Simulation summary

crystal & case & method & remark & result \\
\hline
HF2⁻ attack on a SiH3-SnH3 cluster representing SiGeSn with Si–Sn bond rupture in aqueous medium & 3 additional explicit water molecules, 1 M etchant, associative mechanism & ωB97M-V/SMD//B3LYP-D4 & this method missed its lab check & ΔE_el(TS4, H transfer) vs. separated reactants -6.3 kJ mol⁻¹; electronic energy ΔE of the product complex referenced to the free reactants -107.0 kJ mol⁻¹ \\
breaking of the Si-N bond of the SiN_x model cluster Si(NH2)2(OH)-NHSiH3 by the H3PO4/H3O⁺ pair in water & reactants plus 3 explicit H2O, preformed etchant complex conc. 1 M, associative mechanism & ωB97M-V/SMD//B3LYP-D4 & this method missed its lab check; no saddle was found, so a constrained structure stands in for it & electronic energy of the fourth transition structure (breaking of the Si–N bond) measured from the reactants at infinite separation -106.1 kJ mol⁻¹ \\